Computed values

Calculations on Ba8HfTi7O24 (space group I4mm) with r2SCAN yield a ⟨q$_{Bader}$⟩(Ba) of 1.58 e, a ⟨q$_{Bader}$⟩(Hf) of 2.65 e, a ⟨q$_{Bader}$⟩(Ti) of 2.30 e and a ⟨q$_{Bader}$⟩(O) of -1.31 e.
With r2SCAN, we obtain for Na3NbF8 (space group C2/c) a ⟨q$_{Bader}$⟩(Na) of 0.91 e, a ⟨q$_{Bader}$⟩(Nb) of 3.16 e and a ⟨q$_{Bader}$⟩(F) of -0.74 e.
With r²SCAN+rVV10, we obtain for La6Pt2AsSe3 (space group C2/m) a ⟨q$_{Bader}$⟩(La) of 1.61 e, a ⟨q$_{Bader}$⟩(Pt) of -1.86 e, a ⟨q$_{Bader}$⟩(As) of -1.74 e and a ⟨q$_{Bader}$⟩(Se) of -1.40 e.
Calculations on InBi$_3$Tl$_4$S$_8$ (space group #166) with r²SCAN+rVV10 yield a ⟨q$_{Bader}$⟩(Tl) of 0.61 e, a ⟨q$_{Bader}$⟩(Bi) of 1.35 e, a ⟨q$_{Bader}$⟩(In) of 1.42 e and a ⟨q$_{Bader}$⟩(S) of -0.99 e.
With r2SCAN, we obtain for Zr6MnCu (space group I4/mmm) a ⟨q$_{Bader}$⟩(Zr) of 0.39 e, a ⟨q$_{Bader}$⟩(Mn) of -1.08 e and a ⟨q$_{Bader}$⟩(Cu) of -1.28 e.
With r²SCAN+rVV10, we obtain for InAgP$_2$Se$_6$ (space group #163) a ⟨q$_{Bader}$⟩(Ag) of 0.37 e, a ⟨q$_{Bader}$⟩(In) of 1.21 e, a ⟨q$_{Bader}$⟩(P) of 0.41 e and a ⟨q$_{Bader}$⟩(Se) of -0.40 e.
Calculations on NiRh3Ir12 (space group P4/mmm) with r2SCAN yield a ⟨q$_{Bader}$⟩(Ni) of 0.42 e, a ⟨q$_{Bader}$⟩(Rh) of 0.17 e and a ⟨q$_{Bader}$⟩(Ir) of -0.08 e.
With r2SCAN, we obtain for CoNb (space group #63) a ⟨q$_{Bader}$⟩(Nb) of 1.03 e and a ⟨q$_{Bader}$⟩(Co) of -1.03 e.
With r2SCAN, we obtain for Ni$_2$HfSc (space group #38) a ⟨q$_{Bader}$⟩(Sc) of 1.51 e, a ⟨q$_{Bader}$⟩(Hf) of 1.36 e and a ⟨q$_{Bader}$⟩(Ni) of -1.43 e.
With r2SCAN, we obtain for ScCuCaTe$_2$Se (space group #63) a ⟨q$_{Bader}$⟩(Ca) of 1.50 e, a ⟨q$_{Bader}$⟩(Cu) of 0.24 e, a ⟨q$_{Bader}$⟩(Sc) of 1.72 e, a ⟨q$_{Bader}$⟩(Te) of -1.13 e and a ⟨q$_{Bader}$⟩(Se) of -1.21 e.
Calculations on ZnNiMg (space group #107) with r2SCAN yield a ⟨q$_{Bader}$⟩(Mg) of 1.55 e, a ⟨q$_{Bader}$⟩(Ni) of -1.11 e and a ⟨q$_{Bader}$⟩(Zn) of -0.45 e.
Calculations on Ag2CuF5 (space group Pbam) with r²SCAN+U yield a ⟨q$_{Bader}$⟩(Ag) of 1.04 e, a ⟨q$_{Bader}$⟩(Cu) of 1.47 e and a ⟨q$_{Bader}$⟩(F) of -0.71 e.
Calculations on Nb$_2$AcRb$_3$O$_8$ (space group #164) with r2SCAN yield a ⟨q$_{Bader}$⟩(Rb) of 0.87 e, a ⟨q$_{Bader}$⟩(Ac) of 2.34 e, a ⟨q$_{Bader}$⟩(Nb) of 2.65 e and a ⟨q$_{Bader}$⟩(O) of -1.28 e.
Calculations on AgCaF$_6$ (space group #2) with r2SCAN yield a ⟨q$_{Bader}$⟩(Ag) of 1.80 e, a ⟨q$_{Bader}$⟩(Ca) of 1.73 e and a ⟨q$_{Bader}$⟩(F) of -0.59 e.
Calculations on TaPu$_3$Li$_3$S$_8$ (space group #166) with r2SCAN yield a ⟨q$_{Bader}$⟩(Li) of 0.91 e, a ⟨q$_{Bader}$⟩(Pu) of 1.76 e, a ⟨q$_{Bader}$⟩(Ta) of 2.12 e and a ⟨q$_{Bader}$⟩(S) of -1.27 e.
With r2SCAN, we obtain for Zr6Ru5Al7 (space group P63/mcm) a ⟨q$_{Bader}$⟩(Zr) of 1.38 e, a ⟨q$_{Bader}$⟩(Ru) of -3.34 e and a ⟨q$_{Bader}$⟩(Al) of 1.20 e.